Simulation summary

Formula & System & Functional & Remark & Transition-state level, with the zero of energy at the separated reactants [eV] \\
\hline
non-crystalline SiO$_2$ with 4.1 surface OH groups per square nanometer & reaction OH* + MeSH → SMe* + H2O (MeSH = methanethiol), 1.45 nm² of surface per supercell & optB88-vdW//r²SCAN+rVV10 & r2SCAN+rVV10 missed its lab check on barriers; one patch of a glass that a learned potential made; the reference surface relaxed to a lower form; the slab has a lower form & 1.06 \\